Formula  Space group  Method  Remark  Result  experimental value
PbIn2PuO8  Cmmm  DFT-HSE06  -  computed smallest direct band-gap energy Eg,dir 2.04 eV  -
Dy4Si3S12  P21/c  DFT-HSE06  4f levels left out  computed smallest direct band-gap energy Eg,dir 3.38 eV  -
Cs5TaO4F2  Amm2  DFT-HSE06  -  computed smallest direct band-gap energy Eg,dir 5.14 eV; computed Eg (with SOC) 5.13 eV; computed direct band gap with SOC 5.13 eV  -
CsHoHgTe3  Cmcm  r²SCAN+rVV10  4f levels left out  computed smallest direct band-gap energy Eg,dir 1.29 eV; computed Eg (with SOC) 1.06 eV; computed direct band gap with SOC 1.06 eV  -
Cs2FeBr4  P-1  r²SCAN+U+rVV10  -  computed smallest direct band-gap energy Eg,dir 2.91 eV  -
Sr4Al6O12(SO4)  I-43m  DFT-HSE06  -  computed smallest direct band-gap energy Eg,dir 6.13 eV; computed Eg (with SOC) 6.13 eV  -
KZnMoF6  Imma  DFT-HSE06  -  computed smallest direct band-gap energy Eg,dir 4.06 eV  -
Cs2CdGeS4  Fddd  DFT-HSE06  -  computed smallest direct band-gap energy Eg,dir 3.78 eV; computed Eg (with SOC) 3.64 eV  -
BaCuSiTe3  Pc  DFT-HSE06  -  computed smallest direct band-gap energy Eg,dir 2.26 eV; computed Eg (with SOC) 1.96 eV; computed direct band gap with SOC 2.07 eV  BaCuSiTe3 (monoclinic): band gap = 1.65 eV
CaBi2InO6  R3  DFT-HSE06  -  computed smallest direct band-gap energy Eg,dir 1.35 eV; computed Eg (with SOC) 0.71 eV  -
LiGe2MoO6  C2/c  DFT-HSE06  -  computed smallest direct band-gap energy Eg,dir 2.83 eV  -
Rb3Ca2Br7  I4/mmm  DFT-HSE06  -  computed smallest direct band-gap energy Eg,dir 5.56 eV; computed Eg (with SOC) 5.27 eV  -
TlMgUCl6  P-31c  r²SCAN+U  -  computed smallest direct band-gap energy Eg,dir 2.51 eV; computed Eg (with SOC) 1.96 eV  -
Mg3AsP  P21/m  DFT-HSE06  -  computed smallest direct band-gap energy Eg,dir 2.23 eV; computed Eg (with SOC) 2.16 eV  -
Ce2SiO4Se  Pbcm  DFT-HSE06  -  computed smallest direct band-gap energy Eg,dir 3.54 eV  -
Li2AlB5O10  P21/c  DFT-HSE06  -  computed smallest direct band-gap energy Eg,dir 7.50 eV; computed Eg (with SOC) 7.47 eV  -
TlSrCl3  Cmcm  DFT-HSE06  -  computed smallest direct band-gap energy Eg,dir 5.14 eV; computed Eg (with SOC) 4.69 eV; computed direct band gap with SOC 4.93 eV  -
Ca3Al2Sb4  Pnnm  DFT-HSE06  -  computed smallest direct band-gap energy Eg,dir 0.58 eV; computed Eg (with SOC) 0.43 eV; computed direct band gap with SOC 0.43 eV  -
Na2AuAs  Cmcm  DFT-HSE06  -  computed smallest direct band-gap energy Eg,dir 0.81 eV; computed Eg (with SOC) 0.68 eV; computed direct band gap with SOC 0.71 eV  -
Cs2K5O2Br3  I4/mmm  DFT-HSE06  -  computed smallest direct band-gap energy Eg,dir 2.41 eV; computed Eg (with SOC) 2.41 eV  -
NiIn2SnO6  R3  DFT-HSE06  -  computed smallest direct band-gap energy Eg,dir 2.83 eV; computed Eg (with SOC) 2.82 eV  -
C30H24Mo4N6Ni2O14  P-1  DFT-HSE06  -  computed smallest direct band-gap energy Eg,dir 3.42 eV  -
CeTe4Br6  C2/m  r²SCAN+rVV10  -  computed smallest direct band-gap energy Eg,dir 0.88 eV; computed Eg (with SOC) 0.81 eV  -
FeIn2SnO6  P1  r²SCAN+U  -  computed smallest direct band-gap energy Eg,dir 0.32 eV; computed Eg (with SOC) 0.29 eV  -
Li5Cu3O6  P1  DFT-HSE06  -  computed smallest direct band-gap energy Eg,dir 2.00 eV  -
BaTiO3  Amm2  DFT-HSE06  -  computed smallest direct band-gap energy Eg,dir 4.19 eV; computed Eg (with SOC) 3.75 eV  BaTiO3 (P4mm): smallest direct gap = 3.05 eV (298 K, optical absorption); BaTiO3 (perovskite): band gap = 3.2 eV (approximate, undoped)
Mg3PN  R-3c  DFT-HSE06  -  computed smallest direct band-gap energy Eg,dir 2.39 eV; computed Eg (with SOC) 2.39 eV  -
Li2NpSnCl8  P-1  DFT-HSE06  -  computed smallest direct band-gap energy Eg,dir 2.23 eV  -
C3H6BrLiN2  P21/c  DFT-HSE06  -  computed smallest direct band-gap energy Eg,dir 5.90 eV; computed Eg (with SOC) 5.81 eV  -
CsK3Mg2Sn2  Pm  DFT-HSE06  -  computed smallest direct band-gap energy Eg,dir 0.76 eV; computed Eg (with SOC) 0.47 eV; computed direct band gap with SOC 0.71 eV  -
Cs3TlTe2O8  P-3m1  DFT-HSE06  -  computed smallest direct band-gap energy Eg,dir 4.38 eV; computed Eg (with SOC) 3.85 eV; computed direct band gap with SOC 4.34 eV  -
CsLaSiSe4  P21  r²SCAN+rVV10  -  computed smallest direct band-gap energy Eg,dir 2.74 eV  -